Computed values

RPBE//rev-vdW-DF2 gives the reaction NH3* → NH2* + H* on Ru(0001) precovered with 1.9 acac per nm² (1.59 nm² cell, acac: acetylacetonate) (remark: the barrier may be too high, as the path starts above the reactants' lowest state; the clean surface's cell may differ in width) a ΔEa,app (covered − clean), with gas-phase reference states of 0.34 eV.
rev-vdW-DF2 gives the reaction Mo(N(CH3)2)4* → Mo(N(CH3)2)3* + N(CH3)2* on Mo(110) precovered with 24.0 B per nm² (A = 1.75 nm²) (remark: this method missed its lab check on clean surfaces' barriers; the saddle has no imaginary mode on a rigid slab; the surface itself rearranges; the search may have missed a lower arrangement of the layer; the clean surface's value is doubtful) a ΔEa,app (covered − clean), with gas-phase reference states of -0.29 eV.